Calculated properties

- In3GaTeSeS2 [Pm]: hybrid DFT (HSE06) (remark: doubtful: it includes the strain energy of another functional's geometry) energy of mixing from In3GaTeS3 and In3GaTeSe3 in the Pm structure -5.660 meV/atom
- GaIn3TeSe2S [Pm]: hybrid DFT (HSE06) (remark: doubtful: it includes the strain energy of another functional's geometry) energy of mixing from In3GaTeS3 and In3GaTeSe3 in the Pm structure -0.796 meV/atom